Simulation summary

Calculations on gaseous In(iPr-fmd)2 (name: bis(N,N'-diisopropylformamidinato)indium) with ωB97M-V//ωB97X-D3(BJ) yield a change in the cation's energy on relaxing from the neutral's geometry of -1.43 eV and a change in the anion's energy on relaxing from the neutral's geometry (the anion is rearranged) of -0.96 eV.

With ωB97M-V//ωB97X-D3(BJ), we obtain for gaseous AlMe2(NH2) (name: amidodimethylaluminium) a change in the cation's energy on relaxing from the neutral's geometry of -0.65 eV.

Calculations on gaseous IrCl2Br2 (name: dibromodichloroiridium) with ωB97M-V//ωB97X-D3(BJ) (remark: a ground state's spin is unsure; spin-contaminated) yield a change in the cation's energy on relaxing from the neutral's geometry of -0.44 eV and a change in the anion's energy on relaxing from the neutral's geometry of -0.93 eV.

Calculations on gaseous SiCl2BrI (name: bromodichloroiodosilane) with ωB97M-V//ωB97X-D3(BJ) yield a change in the cation's energy on relaxing from the neutral's geometry of -0.41 eV.

With ωB97M-V//ωB97X-D3(BJ), we obtain for gaseous Sn(iPr)(NMe2)3 (name: tris(dimethylamido)(isopropyl)tin) a change in the cation's energy on relaxing from the neutral's geometry of -0.51 eV.

Calculations on gaseous Si2H4 (name: disilene) with ωB97M-V//ωB97X-D3(BJ) yield a change in the cation's energy on relaxing from the neutral's geometry of -0.14 eV.

With ωB97M-V//ωB97X-D3(BJ), we obtain for gaseous AlH(iPr) (name: hydrido(isopropyl)aluminium) a change in the cation's energy on relaxing from the neutral's geometry of -0.74 eV and a change in the anion's energy on relaxing from the neutral's geometry of -0.32 eV.

With ωB97M-V//ωB97X-D3(BJ), we obtain for gaseous La(SH) (name: (sulfanyl)lanthanum) (remark: spin-contaminated; not a one-electron transition, so may not be a spectrum's first strong band) a change in the cation's energy on relaxing from the neutral's geometry of 0.01 eV.

Calculations on gaseous ZrOCl2 (name: dichlorooxozirconium) with ωB97M-V//ωB97X-D3(BJ) yield a change in the cation's energy on relaxing from the neutral's geometry of -0.79 eV and a change in the anion's energy on relaxing from the neutral's geometry of -0.16 eV.

Calculations on gaseous Mg(O2CH) (name: (formato)magnesium) with ωB97M-V//ωB97X-D3(BJ) yield a change in the cation's energy on relaxing from the neutral's geometry of -0.15 eV and a change in the anion's energy on relaxing from the neutral's geometry of -0.15 eV.

Calculations on gaseous IrO2 (name: iridium dioxide) with ωB97M-V//ωB97X-D3(BJ) yield a change in the cation's energy on relaxing from the neutral's geometry of -0.14 eV and a change in the anion's energy on relaxing from the neutral's geometry of -0.04 eV.

Calculations on gaseous Ga(C5Me5)Me2 (name: dimethyl(pentamethylcyclopentadienyl)gallium) with ωB97M-V//ωB97X-D3(BJ) yield a change in the cation's energy on relaxing from the neutral's geometry (the cation is rearranged) of -0.51 eV.

Calculations on gaseous TiI2 (name: titanium diiodide) with ωB97M-V//ωB97X-D3(BJ) yield a change in the cation's energy on relaxing from the neutral's geometry of -0.26 eV.

Calculations on gaseous SiCl3(dmp) (name: trichloro(3-dimethylaminopropyl)silane) with ωB97M-V//ωB97X-D3(BJ) yield a change in the cation's energy on relaxing from the neutral's geometry of -0.84 eV.

With ωB97M-V//ωB97X-D3(BJ), we obtain for gaseous Cu(OMe)2 (name: dimethoxocopper) (remark: a ground state's spin is unsure; spin-contaminated) a change in the cation's energy on relaxing from the neutral's geometry of -0.16 eV.

With ωB97M-V//ωB97X-D3(BJ), we obtain for gaseous CH3CF2CH3 (name: 2,2-difluoropropane) a change in the cation's energy on relaxing from the neutral's geometry of -0.82 eV.